Simulation summary

Task: estimate the HSE06 ΔSCF result for a Si atom (bonded to 1 H at 1.46 Å and 3 N at 1.68 to 1.72 Å; 1.9 Å into the amorphous Si3N4 from the interface) in a stack of Si3N4 on Si(001) (remark: atoms' shifts narrowly missed their lab check; one small model of the interface; the frozen core made Si's shifts 12% too large in test molecules; includes this model's interface dipole).
Answer: core-level Si 2p binding-energy shift (relative to the mean line inside the Si) 1.57 eV

Task: estimate the r2SCAN ΔSCF on HSE06 geometries result for the mean line of the regular Si atoms inside the amorphous SiO2 in a stack of model structure 3 for the SiO2-on-Si(001) system (remark: one small model of the interface; the frozen core made Si's shifts 12% too large in test molecules; includes this model's interface dipole).
Answer: core-level Si 2p binding-energy shift (relative to the mean line inside the Si) 4.29 eV

Q: What does r2SCAN ΔSCF on HSE06 geometries give for a Si atom (bonded to 3 O at 1.61 to 1.64 Å and 1 N at 1.73 Å; 0.8 Å into the amorphous SiO2 from the interface) in a stack of SiO2 on Si3N4 (model 2) (remark: atoms' shifts narrowly missed their lab check; one small model of the interface; the frozen core made Si's shifts 12% too large in test molecules; includes this model's interface dipole)?
A: The core-level Si 2p binding-energy shift (relative to the mean line inside the amorphous Si3N4) is 1.31 eV.

Q: What does r2SCAN ΔSCF on HSE06 geometries give for a Si atom (bonded to 3 O at 1.61 to 1.64 Å and 1 N at 1.78 Å; 0.6 Å into the amorphous Si4O5N2 from the interface) in a stack of Si4O5N2 film on the Si(001) substrate (remark: atoms' shifts narrowly missed their lab check; one small model of the interface; the frozen core made Si's shifts 12% too large in test molecules; includes this model's interface dipole)?
A: The core-level Si 2p binding-energy shift (relative to the mean line inside the Si) is 3.47 eV.